DFT results

amorphous phase of InGaZnO<sub>4</sub> (3 K/ps quench), O atom (bonded to 1 In, 1 Ga and 1 Zn; 3.60 Å from the defect) at interstitial H (charge -1; as H on metal; nearest metals In at 1.9 Å, In at 2.0 Å, Ga at 2.7 Å, Ga at 2.8 Å and Zn at 3.0 Å) by r2SCAN (remark: such values missed their lab check; a learned potential made the glass; usually not the lowest form at this charge) → C_Q(¹⁷O) 5.72 MHz, η (EFG) 0.30